First-principles data

Formula  Space group  Method  Remark  Formation enthalpy [eV atom⁻¹]
ordered Mg<sub>0.5</sub>Zn<sub>0.5</sub>O  Fd-3m, cubic  optB88-vdW  doubtful: it includes the strain energy of another functional's geometry  -2.38